sX-LDA run on hafnium diantimonide(101) surface in I4/mcm, 11.3 Å slab finished: density of states within about 0.2 eV of the Fermi level = 0.343 states/eV per atom
HSE06 run on AsBiHf4P2 in P-6m2 finished: density of states within about 0.2 eV of the Fermi level = 0.183 states/eV per atom
PBEsol run on CaPd4In2, (100) film, about 12 Å thick (on the ordered crystal's own axes), with Mg for the outermost Ca finished: density of states within about 0.2 eV of the Fermi level = 0.434 states/eV per atom
LDA run on Mn2Zn5, (001) film, about 10 Å thick ({11-23} on the underlying hexagonal axes), with Cr for the outermost Mn finished: density of states within about 0.2 eV of the Fermi level = 0.592 states/eV per atom, spin polarisation near the Fermi level = -20.77 %, largest spin moment on one atom = 4.109 μB
PBEsol run on Br2Cl4Cs2Ir(101) surface in I4/mmm, 11.9 Å slab finished: density of states within about 0.2 eV of the Fermi level = 0.833 states/eV per atom, spin polarisation near the Fermi level = -74.87 %, largest spin moment on one atom = 0.536 μB
r2SCAN run on Ru5Co3 in P3m1 finished: density of states within about 0.2 eV of the Fermi level = 0.937 states/eV per atom, spin polarisation near the Fermi level = -8.80 %, largest spin moment on one atom = 1.931 μB
BLYP run on Au3Ba4, (10-11) thin film, approx. thickness 9 Å, La instead of the outermost Ba finished: density of states within about 0.2 eV of the Fermi level = 0.926 states/eV per atom
LDA run on Al5Ga(11-20) surface in P-6m2, 8.5 Å slab (remark: doubtful) finished: density of states within about 0.2 eV of the Fermi level = 0.368 states/eV per atom
PBEsol run on AlGe2La(001) surface in Cmcm, 4.7 Å slab (remark: doubtful) finished: density of states within about 0.2 eV of the Fermi level = 0.423 states/eV per atom
optB88-vdW run on TiV5(100) surface in Cmmm, 10.8 Å slab finished: density of states within about 0.2 eV of the Fermi level = 1.679 states/eV per atom
HSE06 run on GeMn2Rh3(11-20) surface in P-3m1, 4.2 Å slab finished: density of states within about 0.2 eV of the Fermi level = 0.308 states/eV per atom, spin polarisation near the Fermi level = -22.43 %, largest spin moment on one atom = 4.345 μB
r²SCAN+rVV10 run on Al3Co2Pd(110) surface in P4/mmm, 4.0 Å slab finished: density of states within about 0.2 eV of the Fermi level = 0.461 states/eV per atom, spin polarisation near the Fermi level = -11.69 %, largest spin moment on one atom = 1.364 μB
PBEsol run on CuK2O2, (110) thin film, film thickness ~11 Å, plane indexed on the ordered lattice, Ni replacing the outermost Cu atoms finished: density of states within about 0.2 eV of the Fermi level = 0.558 states/eV per atom, spin polarisation near the Fermi level = -76.57 %, largest spin moment on one atom = 1.218 μB
optPBE-vdW run on Co3Ru(11-20) surface in P-6m2, 7.7 Å slab finished: density of states within about 0.2 eV of the Fermi level = 1.299 states/eV per atom, spin polarisation near the Fermi level = -28.59 %, largest spin moment on one atom = 1.825 μB
r2SCAN run on Cu3Au-type CrPt3(111) surface, 8.9 Å slab (remark: doubtful) finished: density of states within about 0.2 eV of the Fermi level = 1.407 states/eV per atom
r2SCAN run on Ge2Ir(110) surface in Fm-3m, 4.2 Å slab finished: density of states within about 0.2 eV of the Fermi level = 0.455 states/eV per atom
SOGGA run on Nb8Ta3(001) surface in C2/m, 6.2 Å slab finished: density of states within about 0.2 eV of the Fermi level = 1.111 states/eV per atom
rVV10 run on AlAu(100) surface in Pnma, 15.5 Å slab finished: density of states within about 0.2 eV of the Fermi level = 0.316 states/eV per atom
PBEsol run on GaMgNi2, (110) thin film, approx. thickness 8 Å, Al instead of the outermost Ga (remark: doubtful) finished: density of states within about 0.2 eV of the Fermi level = 0.481 states/eV per atom
BEEF-vdW run on Co4FeNi7(001) surface in P-1, 12.0 Å slab finished: density of states within about 0.2 eV of the Fermi level = 1.101 states/eV per atom, spin polarisation near the Fermi level = -73.59 %, largest spin moment on one atom = 2.756 μB
PBEsol run on Mo2TaTi(001) surface in Cmcm, 9.0 Å slab finished: density of states within about 0.2 eV of the Fermi level = 0.987 states/eV per atom
r2SCAN run on Co6Mn5Si(001) surface in Immm, 5.9 Å slab finished: density of states within about 0.2 eV of the Fermi level = 0.688 states/eV per atom, spin polarisation near the Fermi level = -16.21 %, largest spin moment on one atom = 3.735 μB
WC run on Ca2Ir2Ni in Immm finished: density of states within about 0.2 eV of the Fermi level = 0.559 states/eV per atom
rev-vdW-DF2 run on SrZn2In in R3m, (11-20) surface, 4.4 Å film finished: density of states within about 0.2 eV of the Fermi level = 0.946 states/eV per atom
r2SCAN run on TaTi2SiC4 in P3m1, (11-20) surface, 4.9 Å film finished: density of states within about 0.2 eV of the Fermi level = 0.173 states/eV per atom
HISS run on SnV in P6/mmm finished: density of states within about 0.2 eV of the Fermi level = 0.418 states/eV per atom
PBEsol run on InNTi2(11-20) surface in R3m, 9.1 Å slab finished: density of states within about 0.2 eV of the Fermi level = 0.612 states/eV per atom
PBEsol run on Au4CaSc(110) surface in P4/mmm, 10.1 Å slab finished: density of states within about 0.2 eV of the Fermi level = 0.565 states/eV per atom
HSE06 run on WMoGe4, (110) film, about 9 Å thick finished: density of states within about 0.2 eV of the Fermi level = 0.420 states/eV per atom
r2SCAN run on AuSn2Sr in Cmcm (remark: doubtful) finished: density of states within about 0.2 eV of the Fermi level = 0.287 states/eV per atom
HSE06 run on As2Ba6Pt in C2/m finished: density of states within about 0.2 eV of the Fermi level = 0.432 states/eV per atom
HSE06 run on Fe2Ge2Yb(100) surface in I4/mmm, 5.8 Å slab finished: density of states within about 0.2 eV of the Fermi level = 0.269 states/eV per atom, spin polarisation near the Fermi level = -4.55 %